First-principles data

cubic Ta3Sn intermetallic [Pm-3n]; r²SCAN; mean Ta Bader volume: 17.6 Å³; mean Sn Bader volume: 21.2 Å³
monoclinic Mo2Mn4Ga3C3 (molybdenum manganese gallium carbide) [C2/c]; r²SCAN; net magnetic moment μ: 0.96 μB per atom
monoclinic RaMn(AsO4)2 [C2/m]; r²SCAN+U; shortest As–O distance: 1.66 angstrom; shortest Mn–O distance: 1.86 angstrom; shortest Ra–O distance: 2.84 angstrom
C5H9Cl4FeN2 [P21]; HSE; theoretical direct band gap: 3.41 eV
orthorhombic Ba3Ag9In2 intermetallic [Immm]; r²SCAN; color coordinate L*: 84; CIELAB red-green coordinate a*: 0.00; CIE b*: 0.00; chroma C*: 0.00
rhombohedral Ca3Ag2InAl6 intermetallic [R-3m]; r²SCAN; bulk modulus B: 66 GPa
monoclinic Sc3PSe2 [C2/m]; r²SCAN; mean Sc Bader volume: 11.1 Å³; mean P Bader volume: 27.6 Å³; mean Se Bader volume: 29.2 Å³
Ta6W3Ru [P21/m]; r²SCAN; elastic tensor component C46: -12.4 GPa
Ca8CuN2 [C2/m]; r²SCAN; average Ca Bader charge: 1.13 e; average Cu Bader charge: -2.00 e; average N Bader charge: -2.12 e
tetragonal Ba2CeUO6 (barium cerium uranium oxide) [I4/m]; r²SCAN+U; Ce local moment: 0.94 μ_B; U local moment: -0.90 μ_B
Rb2PuSi3O9 [P63/m]; r²SCAN+U; average Rb Bader charge: 0.89 e; average Pu Bader charge: 2.63 e; average Si Bader charge: 3.32 e; average O Bader charge: -1.60 e
orthorhombic CsRb2AgF4 (cesium rubidium silver fluoride) [Cmcm]; r²SCAN; valence-band separation Ev1 − Ev2: 0.00 eV
monoclinic Pb2Nb2O3(SeO3)4 [C2/c]; r²SCAN; ΔEf: -1.58 eV/atom
orthorhombic Eu2SnS4 (europium tin sulfide) [Pbam]; r²SCAN+rVV10; real part of the dielectric constant at a wavelength of 633 nm: 7.0; ε″(633 nm): 1.2
cubic InPuF6 (indium plutonium fluoride) [Fm-3m]; r²SCAN; electron effective mass for density of states calculations: 7.6 mₑ; CB effective density of states at 300 K: 5.2e+20 per cm³; energy offset of the next same-spin conduction band: 0.05 eV; E_CBM(opposite spin) − E_CBM: 0.61 eV; hole density-of-states effective mass: 35 mₑ; effective valence band density of states (300 K): 5.3e+21 per cm³
BaY2TiN4 [Cmcm]; r²SCAN + SOC; energy separation of the spin-split valence bands: 0.00 meV; coefficient α of the SOC-induced valence-band spin splitting: 0.00 eV Å; conduction-band spin splitting Δc: 0.00 meV; coefficient α of the linear-in-k spin splitting in the conduction band: 0.00 eV Å
NASICON-type MgTi4(PO4)6; r²SCAN; valence-band separation Ev1 − Ev2: 0.13 eV
tetragonal Sr5Cu2N4 (strontium copper nitride) [P4/ncc]; HSE; theoretical direct band gap: 0.77 eV; theoretical band gap in the presence of spin-orbit coupling: 0.75 eV; theoretical smallest direct gap including spin–orbit coupling (SOC): 0.75 eV
orthorhombic YMgO (yttrium magnesium oxide) [Cmce]; r²SCAN; elastic tensor component C11: 92.8 GPa; elastic tensor component C12: 28.5 GPa; elastic tensor component C13: 20.1 GPa; elastic tensor component C22: 129 GPa; elastic tensor component C23: 44.9 GPa; elastic tensor component C33: 130 GPa
monoclinic Mg3Pd7 intermetallic [C2/m]; r²SCAN; R(450 nm): 58 %; R(550 nm): 61 %; R(633 nm): 61 %; R(650 nm): 61 %
Hf2Ti4Ga3C3 [C2/c]; r²SCAN; unscreened plasma frequency: 3.38 eV; Fermi velocity vF (rms): 4.10 ×10⁵ m/s; product of electrical resistivity ρ and carrier mean free path λ: 18.4 ×10⁻¹⁶ Ω m²; lowest Drude plasma frequency: 1.55 eV; highest plasma frequency ωp in any direction: 4.00 eV; ρλ product along the best axis: 13.5 ×10⁻¹⁶ Ω m²
monoclinic BiGeTe3 [P21/m]; r²SCAN+rVV10; elastic tensor component C11: 52.3 GPa; elastic tensor component C12: 23.7 GPa; elastic tensor component C13: 24.1 GPa; elastic tensor component C22: 68.2 GPa; elastic tensor component C23: 19.7 GPa; elastic tensor component C33: 39.5 GPa
V2CoPt [P4/mmm]; r²SCAN; Co-site μ_spin magnitude (incl. SOC): 1.13 μ_B; total ms (with SOC): 0.00 μB per formula unit
monoclinic Sr2LaPaP4 (strontium lanthanum protactinium phosphide) [P2/m]; r²SCAN+rVV10; E_hull: 17 meV atom⁻¹; cohesive energy Ec: 5.17 eV/atom; mass density: 5.15 g cm⁻³; spin-orbit-corrected formation energy per atom: -1.531 eV/atom